| compound | space group | functional | remark | E_f [eV/atom] |
|---|---|---|---|---|
| AgMn3Ti8 | No. 123 | SCAN+rVV10 | doubtful: it includes the strain energy of another functional's geometry | -0.1 |